Computed values

La7YCo3 (#143), neutral La vacancy (site 2 of 3), supercell of 33 atoms by PBEsol → mean outward shift of the defect site's first shell of neighbours -0.718 Å, largest shift of a host atom 0.905 Å
Ca4RhAu3 (#166), neutral antisite Rh on the Au sublattice (14-fold site), supercell of 32 atoms by r²SCAN → mean outward shift of the defect site's first shell of neighbours -0.050 Å, largest shift of a host atom 0.100 Å
PtNi5Al6 (#123), neutral Al vacancy (site 3 of 3), supercell of 48 atoms by r²SCAN → mean outward shift of the defect site's first shell of neighbours -0.037 Å, largest shift of a host atom 0.063 Å
Cd3Ga2GeO8 (Cm), neutral Cd vacancy (site 3 of 3), 28-atom cell by r²SCAN → mean outward shift of the defect site's first shell of neighbours 0.082 Å, largest shift of a host atom 0.270 Å
Hf2TaC2N (P3m1), neutral Hf vacancy (next to 3 C and 3 N), 54-atom cell by r²SCAN → mean outward shift of the defect site's first shell of neighbours 0.093 Å, largest shift of a host atom 0.142 Å
ordered Ta0.2Nb0.8C (#166), neutral C vacancy (site 1 of 3), supercell of 40 atoms by r²SCAN → mean outward shift of the defect site's first shell of neighbours 0.055 Å, largest shift of a host atom 0.056 Å
Ga3Al5N7As (#8), neutral N vacancy (site 6 of 7), supercell of 32 atoms by r²SCAN → mean outward shift of the defect site's first shell of neighbours -0.067 Å, largest shift of a host atom 0.099 Å
Rh3Ni2 (#139), neutral Ni vacancy, supercell of 25 atoms by r²SCAN → mean outward shift of the defect site's first shell of neighbours -0.022 Å, largest shift of a host atom 0.041 Å
ordered Ga0.5Al0.5As0.25Sb0.75 (#156), neutral Sb vacancy (next to 1 Al and 3 Ga), supercell of 32 atoms by r²SCAN → mean outward shift of the defect site's first shell of neighbours -0.159 Å, largest shift of a host atom 0.542 Å
PdV2S2Se4 (#12), neutral Se vacancy (3-fold site), supercell of 27 atoms by rVV10 → mean outward shift of the defect site's first shell of neighbours 0.099 Å, largest shift of a host atom 0.227 Å
HfTa5C6 (#164), neutral Hf vacancy, supercell of 48 atoms by r²SCAN → mean outward shift of the defect site's first shell of neighbours 0.062 Å, largest shift of a host atom 0.082 Å
AgSn2TeSe3 (#166), neutral antisite Sn on the Te sublattice, supercell of 28 atoms by PBEsol → mean outward shift of the defect site's first shell of neighbours -0.086 Å, largest shift of a host atom 0.244 Å